Calculated properties

- orthorhombic Cu4CaSbAs (space group Cmmm): OFR2 589 nm reflectivity 53.37 %, 589 nm refractive index 3.157, extinction coefficient at 589 nm 3.131, 193 nm refractive index 1.455, extinction coefficient at 193 nm 2.007
- CsNiIrCl6 (space group P312): PBEsol+SOC (remark: doubtful) average electron effective mass 5.63 m_0
- PbMgS2 (space group P3m1), at 4 GPa: optB86b-vdW mean atomic volume 25.8 Å³ per atom
- monoclinic NbK2Cl2Br4 (space group C2/m), at 1 GPa: DFT (PBEsol) mean atomic volume 27.5 Å³ per atom
- Ca4SnGeTe6 (space group C2/m): hybrid DFT (HSE06) mean atomic volume 31.6 Å³ per atom
- rhombohedral CaPS3 (space group R-3): rev-vdW-DF2 ΔEf -1.15 eV per atom
- monoclinic ZnPbMg2Te4 (space group Pm), +1% uniaxial strain along [100]: PBEsol+D3(BJ) calculated band gap Eg 0.73 eV
- HfSnS3Te (space group P3m1): r2SCAN+rVV10 mean atomic volume 25.1 Å³ per atom
- Re2GaC (space group P-6m2): DFT (r2SCAN) density ρ 15.25 g/cm³, mean NN distance 2.292 Å, a-axis lattice constant 2.843 Å, c 7.068 Å, shortest interatomic distance involving Re 2.159 Å
- rhombohedral BiLuO2 (space group R-3m), +0.75% uniaxial strain along [0001]: rMS-RPBEl electronic density of states near the Fermi level (within about 0.2 eV) 0.125 states/eV per atom
- tetragonal ScY4P5 (space group I4/m): WC (remark: doubtful: it includes the strain energy of another functional's geometry) ΔEf -1.65 eV per atom
- hexagonal Al3Ag2Sr (space group P6/mmm): DFT (r2SCAN) calculated band gap Eg 0.00 eV
- tetragonal Al2CuCoRu2Ti2 (space group P-4m2), P-4m2 order with 100% unlike pairs: r2SCAN+rVV10 mean atomic volume 13.2 Å³ per atom
- monoclinic Tl2Li2SiS6 (space group Cc): SevenNet-0 (machine-learned potential) lowest zone-centre optic mode frequency (negative when imaginary) 26.01 1/cm
- rhombohedral Ge3Si6C5 (space group R3m): GFN1-xTB (tight binding) (remark: doubtful: it relaxed to a cell whose proportions differ from the given one's by over 8%) electronic density of states near the Fermi level (within about 0.4 eV) 0.294 states/eV per atom
- cubic BiSc (space group P213): PET-OMAD-S (machine-learned potential) polycrystalline longitudinal sound velocity 3.652 km/s, S-wave velocity of the polycrystalline material 2.039 km/s, θD from the mean sound velocity 232.5 K